{"compound": "monoclinic zirconium dioxide", "system": "carbon on the oxygen site complexed with interstitial hydrogen (C_O–H_i), charge 0, spin 1/2, on the O site with 3 Zr at a mean 2.09 Å, about C1 symmetry, nucleus: Zr with 6 O at 2.04 to 2.29 Å and 1 C at 2.33 Å, 2.33 Å from the atom with the most spin", "method": "HSE06", "remark": "this charge is never the stable one", "net f spin on the atom (in its PAW sphere) [electrons]": 0.001}
{"compound": "free pair of neutral phosphorus and strontium atoms", "system": "lowest electronic state found, head-on collision, by centre-of-mass energy", "method": "scalar-relativistic CCSD(T)", "remark": "not checked against measurements", "distance of closest approach (at 1000 eV) [Å]": 0.523, "distance of closest approach (at 3000 eV) [Å]": 0.3461}
{"compound": "amorphous AlF3 model", "system": "reaction Al(hfac)3* → Al vacancy + Al(hfac)3(g) at a top Al atom (originally bonded to 5 F), 1.39 nm² cell", "method": "ωB97M-V//r2SCAN+rVV10", "remark": "not checked against measurements; a state may be metastable; crowded by its periodic images; one site of one small amorphous model", "desorption energy of the etch product [eV]": 2.75}
{"compound": "the reaction cyclo[C(CHCH)CHCHCHCHCH]* → cyclo[C(CHC)CHCHCHCHCH]* + H* on Mo(111)", "method": "r2SCAN+rVV10//rev-vdW-DF2", "remark": "not checked against measurements", "reaction energy (each species adsorbed separately) [eV]": -0.56}
{"compound": "dissociative electron attachment to gas-phase RhClBr2 yielding RhBr2⁻ + Cl", "method": "CCSD(T)//ωB97X-D3(BJ)", "remark": "not checked against measurements; a ground state's spin is unsure", "thermochemical threshold energy at 0 K [eV]": -1.27}
{"compound": "free pair of neutral lithium and iodine atoms", "system": "lowest electronic state found, relative to the separate atoms", "method": "scalar-relativistic CCSD(T)", "remark": "not checked against measurements", "interaction energy (0.9 Å apart) [eV]": 57.42, "interaction energy (1 Å apart) [eV]": 38.68, "interaction energy (1.1 Å apart) [eV]": 26.66, "interaction energy (1.2 Å apart) [eV]": 18.33, "interaction energy (1.3 Å apart) [eV]": 12.21, "interaction energy (1.4 Å apart) [eV]": 7.608}
{"compound": "Al(dmap)(CH3)2 adsorbed on Al-terminated θ-CuAl2(001)", "system": "dmap: 1-dimethylamino-2-propoxide", "method": "optB88-vdW//rev-vdW-DF2", "remark": "the same calculation in rev-vdW-DF2 missed its lab check on binding energies", "harmonic free energy of adsorption at 10 Pa (200 °C) [eV]": -0.30, "harmonic free energy of adsorption at 10 Pa (300 °C) [eV]": -0.01, "harmonic free energy of adsorption at 10 Pa (400 °C) [eV]": 0.28}
{"compound": "Ir_3/ML-WS2 (ML = monolayer)", "system": "lowest form found, unreacted with the surface", "method": "r2SCAN+rVV10", "remark": "this method missed its lab check", "binding energy per atom against isolated adatoms (positive if bound) [eV]": 1.17, "energy per atom relative to the bulk metal [eV]": 3.61, "binding energy per atom against free atoms (positive if bound) [eV]": 3.97}
{"compound": "amorphous In-Zn oxide (In:Zn = 1:3)", "system": "O atom (bonded to 4 Zn at 1.92 to 1.97 Å), defect-free, quenched sample 3", "method": "r²SCAN", "remark": "such values missed their lab check; a learned potential made the glass", "quadrupole coupling C_Q of ¹⁷O [MHz]": 1.26, "field-gradient asymmetry η": 0.67}
{"compound": "MoI3(ads) → MoI2(ads) + I(ads) on Si-terminated tetragonal MoSi2(112)", "method": "rev-vdW-DF2", "remark": "this method puts whole depositions too far uphill", "reaction energy (each species adsorbed separately) [eV]": -0.24}
{"compound": "GaN/SiO2 heterostructure formed on the polar surfaces of GaN", "system": "N atom (bonded to 4 Ga at 1.90 to 2.01 Å; 5.2 Å from the defect's centre; 0.7 Å into the GaN from the interface at the N face (000-1) of GaN) at an N vacancy (charge -1; 5.9 Å into the GaN from the interface at the N face (000-1) of GaN) in a stack", "method": "HSE06", "remark": "one small model of the interface", "intrinsic-atomic-orbital (IAO) charge of N (ground state) [e]": -0.88}
{"compound": "N on O's site in amorphous Ga2O3", "system": "at an O site originally bonded to Ga at 1.83 Å, Ga at 1.91 Å, Ga at 1.92 Å", "method": "r²SCAN", "remark": "a learned potential made the glass; not checked against measurements, and a related check on crystals missed; a single hole may be bound too weakly; one site in one model", "effective correlation energy U [eV]": 0.95}
{"compound": "gas-phase reaction SiMe2(OH)2 → SiMe(OH)2 + Me", "method": "PBE0-D3(BJ)", "Si-C distance to the leaving ligand in the reactant [Å]": 1.856, "total Wiberg-Mayer bond order to the leaving ligand": 0.84, "relaxed force constant of the bond that breaks [N/m]": 303, "Bader charge on the leaving ligand in the reactant [e]": -0.70, "electronic dissociation energy to unrelaxed fragments [kJ/mol]": 439}
{"compound": "amorphous InGaZnO4 with 6.9 OH per nm²", "system": "O atom (in HMoO3; bonded to Mo; accepting an H bond from O) of the adsorbed product of the step O-MoO2Cl* + H2O → O-MoO2(OH)* + HCl (earlier: MoO2Cl2 binds at O-H and loses Cl as HCl), coverage 0.86 per nm²", "method": "HSE06 ΔSCF on r2SCAN+rVV10 geometries", "remark": "not checked against measurements; one small patch, and a learned potential made the glass; the surface is metastable, as it has a lower form; the product may have lower forms", "core-level O 1s binding-energy shift (relative to O bonded to Mo in gaseous MoO2Cl2) [eV]": -2.26}
{"compound": "gas-phase ion-pair formation e⁻ + Hf(NMe2)3(OEt) → Hf(NMe2)2(OEt)⁺ + NMe2⁻ + e⁻", "method": "ωB97M-V//ωB97X-D3(BJ)", "remark": "not checked against measurements", "thermochemical threshold energy at 0 K [eV]": 9.04}
{"compound": "As2Sc3", "space_group": "#62", "system": "r2SCAN structure, axes b < a < c", "method": "LAK", "product ρλ of resistivity and mean free path (constant mean free path, along a) [×10⁻¹⁶ Ω m²]": 78.5, "product ρλ of resistivity and mean free path (constant mean free path, along b) [×10⁻¹⁶ Ω m²]": 16.8, "product ρλ of resistivity and mean free path (constant mean free path, along c) [×10⁻¹⁶ Ω m²]": 56.6, "product ρλ of resistivity and mean free path (constant mean free path, from the conductivity's mean over directions) [×10⁻¹⁶ Ω m²]": 33.4}